- ThSnI<sub>6</sub> (thorium tin iodide) [P-31c, no. 163]: r2SCAN+rVV10 mean atomic volume 43.4 Å³/atom
- SrGa2I4 [C2/m]: r2SCAN+rVV10 mean atomic volume 37.8 Å³/atom
- LiIr<sub>2</sub>Ge (lithium iridium germanide) [Fm-3m, no. 225]: r²SCAN mean atomic volume 12.8 Å³/atom
- Mg<sub>2</sub>SnP<sub>2</sub> (magnesium tin phosphide) [P-3m1, no. 164]: r²SCAN mean atomic volume 21.9 Å³/atom
- RaPdAs (radium palladium arsenide) [P6<sub>3</sub>/mmc, no. 194]: r²SCAN mean atomic volume 27.7 Å³/atom
- BaO<sub>6</sub>PoTi [P312, no. 149]: HSE06 mean atomic volume 15.9 Å³/atom
- La<sub>3</sub>GaN (lanthanum gallium nitride) [R-3c, no. 167]: PBEsol mean atomic volume 24.9 Å³/atom
- K<sub>2</sub>ZnSnSe<sub>4</sub> (potassium zinc tin selenide) [I-4, no. 82]: r²SCAN mean atomic volume 30.7 Å³/atom
- K<sub>4</sub>PtTe<sub>2</sub> (potassium platinum telluride) [R-3m, no. 166]: r2SCAN+rVV10 mean atomic volume 38.2 Å³/atom
- AcAu<sub>2</sub>Si<sub>2</sub> (actinium gold silicide) [I4/mmm, no. 139]: r²SCAN mean atomic volume 21.0 Å³/atom
- Na<sub>2</sub>CaHfO<sub>4</sub> (sodium calcium hafnium oxide) [C2, no. 5]: r²SCAN mean atomic volume 12.7 Å³/atom
- MgInGaTe4 [I-4]: r2SCAN+rVV10 mean atomic volume 33.3 Å³/atom
- AcBiO2Se [Cm]: r²SCAN mean atomic volume 21.5 Å³/atom
- intermetallic K<sub>2</sub>BaMgPt [P4/nmm, no. 129]: PBEsol mean atomic volume 43.6 Å³/atom
- YPd<sub>3</sub>H (yttrium palladium hydride) [P6<sub>3</sub>/mmc, no. 194]: r²SCAN mean atomic volume 14.5 Å³/atom
- SrDyTlPb [P4mm]: r²SCAN mean atomic volume 30.0 Å³/atom